Calculated properties

[HSE06 ΔSCF] SiO2 on Si(001) (model 2), Si atom (bonded to 1 F at 1.58 Å and 3 O at 1.60 to 1.62 Å; bonded to the added F; 2.5 Å into the amorphous SiO2 from the interface) at an O vacancy with added 2 F (charge 0; 0.4 Å into the amorphous SiO2 from the interface) in a stack (remark: atoms' shifts narrowly missed their lab check; one small model of the interface; the frozen core made Si's shifts 12% too large in test molecules): Si 2p CLS vs. the same atom with the defect absent = 0.44 eV
[PBEsol ΔSCF on r2SCAN geometries] diamond cubic Si in Fd-3m, B on Si's site next to a vacancy of Si, charge +1, atom: Si with 1 B at 2.04 Å and 3 Si at 2.38 to 2.39 Å, 2.0 Å from the defect (remark: such values missed their lab check; one k-point can split like atoms by about 0.3 eV; the frozen core may make Si's shifts 10 to 20% too large): ΔE_B(Si 2p) relative to the perfect crystal = 0.20 eV